At the r²SCAN level, the (11-1) facet of kyawthuite (BiSbO4) shows a γ_surf of 0.8 J/m².

At the a fit to the RPA's screening (on r2SCAN's bands) level, pyrochlore Lu2Ti2O7 shows an inverse screening length μ of 1.45 Å⁻¹.

According to r²SCAN, hexagonal Sc3AlB4 (space group No. 187) has a bulk modulus K of 139 GPa.

At the r2SCAN+rVV10 level, the tetragonal CuIn3P2S2 (001) surface (space group No. 115) shows an IP of 6.3 eV.

According to r2SCAN, with independent particles, CaAuGa (space group Pnma) has a thin-film extinction coefficient (k) at λ = 193 nm of 1.68 and a film n at 193 nm of 1.15.

According to r2SCAN+rVV10, rhombohedral Ba8AuN4 (space group No. 166) has a bulk modulus K of 28 GPa.

At the r²SCAN level, tetragonal Hf2CuGe2 (space group No. 127) shows a magnetization M of 0.0 μB/atom.

At the r²SCAN level, the orthorhombic MnSn2O6 (310) surface (space group No. 60) shows an IP of 7.3 eV.

According to r²SCAN, tetragonal Ag3Ge (space group No. 139) has a mass per unit volume of 9.44 g/cm3, an E_hull (compound itself excluded from the hull) of 145 meV/atom, a cohesive energy per atom of 2.97 eV per atom and a DOS at EF of 0.29 per eV per atom.

At the HSE06 level, trigonal MgMn2Sb2 (space group No. 164) shows a theoretical smallest valence-to-conduction band separation at the same k-point of 1.31 eV and a theoretical band gap with SOC of 0.98 eV.

At the r²SCAN level, the cubic W (211) surface (space group No. 223) shows a γ_surf of 3.8 J/m². Experimentally, W (Im-3m) has a mean surface energy of 2.8 J/m² (solid-vapor surface).

According to r2SCAN+U, monoclinic Ga2V3O8 (space group No. 15) has a modulus of rigidity of 71 GPa and a modulus of elasticity in tension of 186 GPa.

According to r²SCAN, the monoclinic Ce5Hf2O12 (11-1) surface (space group No. 12) has a work function φ of 2.5 eV.

According to perturbation theory (r2SCAN), chalcopyrite AgGaS2 (space group I-42d) has an electronic contribution to the dielectric constant as entered in AMSET of 6.3.

According to r2SCAN+rVV10, orthorhombic Ca3Sn2O7 (space group No. 36) has a magnetization M of 0.0 μB/atom.

According to r2SCAN+rVV10, InGa2P3 (space group Imm2) has a pressure dependence of the mean index of refraction d⟨n⟩/dP of -11.89 10⁻³ per GPa, a stress-optical constant C_max of 21.45 per TPa, a max. AOFM for longitudinal acoustic waves of 24.67 10⁻¹⁵ s³/kg and a Brillouin figure (n⁷p²/ρv)_max of 155 10⁻⁹ m² s/kg.

At the Boltzmann equation in PET-MAD, on a structure that the potential relaxed and DFT didn't level, Sc2CuSe (space group Pnma) (temperature: 300) shows an off-diagonal share of the lattice thermal conductivity at 300 K in an MLIP-based BTE calculation of 6.46 %, a MLIP-BTE ratio of four-phonon to total scattering for heat-conducting modes at T = 300 K of 6.4 %, a phonon mean free path at 50% cumulative lattice thermal conductivity at 300 K (BTE, machine-learning potential) of 14.9 nm, an a-axis lattice thermal conductivity at 300 K (BTE, machine-learned potential) of 3.47 W/mK, a lattice contribution to the thermal conductivity along b at 300 K (Boltzmann transport, ML interatomic potential) of 5.66 W/mK and a κL along c at 300 K (MLIP-BTE) of 5.05 W/mK.

According to HSE06+D3, trigonal Sb4SiS7 (space group No. 164) has a theoretical smallest valence-to-conduction band separation at the same k-point of 0.49 eV, a mass per unit volume of 4.67 g/cm3 and an E_hull (compound itself excluded from the hull) of 232 meV/atom.

At the r2SCAN, harmonic level, tetragonal Nb4N5 (space group No. 87) shows a phonon cutoff frequency from r2SCAN of 678 1/cm, a lowest cell-doubling phonon frequency (r2SCAN, negative if imaginary) of 95 1/cm, an upper-to-lower edge frequency ratio of the lowest phonon band gap (r2SCAN, 1 if no gap) of 1.19 and a volumetric lattice heat capacity CV/V at 298 K from r2SCAN harmonic phonons of 2.748 MJ/(m³·K).

At the Meep, on r2SCAN level, orthorhombic Pd7Se4 (space group No. 18) shows a wire-grid PER at 365 nm of 21.8 dB and an optical transmission through the wire-grid polarizer (WGP) at 365 nm of 65 %.

At the DD-r2SCANH with spin-orbit coupling level, SrZrN2 (space group P4/nmm) shows an Eg^dir − Eg (DD-r2SCANH) of 0.00 eV.

At the r2SCAN, from the optical spectrum level, rhombohedral ZnSbAs (space group No. 160) shows a free-carrier plasma energy of 6.62 eV.

At the r²SCAN level, rhombohedral La2SnTe (space group No. 166) shows a bulk modulus K of 49 GPa.

According to r²SCAN, zinc blende MgSe (space group No. 216) has a mass per unit volume of 3.26 g/cm3 and a cohesive energy per atom of 3.59 eV per atom. Experimentally, MgSe (phase not stated) has a cohesive energy of 662 kJ/mol (heats of formation). Experimentally, MgSe (rock salt, Fm-3m) has a density of 4.21 g/cm³.